1. α-cristobalite SiO2(101) slab with Si-H coverage of 4.9/nm², O atom (in C2H5O2; bonded to H and C; donating an H bond to O) of reacted acetic acid (turned into C2H5O2 (with H from the slab, on Si)), coverage 0.61 per nm²: r2SCAN on r2SCAN+rVV10 geometries (remark: other products may be lower) O Bader charge (ground state) -1.21 e, q_Bader(O) with the core hole (hole charge included) -0.73 e, number of electrons gained by the adsorbate on core-hole formation from Bader analysis, which overestimates the charge transfer 0.10
2. baddeleyite (ZrO2), gallium replacing zirconium paired with yttrium replacing zirconium, charge -2: r²SCAN avg. Bader charge (2 O sites, 3.1 Å from defect center) -1.32 e, Q_Zr (Bader, single atom at r = 3.1 Å from the defect centre) 2.66 e, Q_O (Bader, single atom at r = 3.2 Å from the defect centre) -1.36 e, Q_O (Bader, single atom at r = 3.3 Å from the defect centre) -1.31 e, Q_O (Bader, single atom at r = 3.5 Å from the defect centre) -1.34 e, Q_O (Bader, single atom at r = 3.9 Å from the defect centre) -1.37 e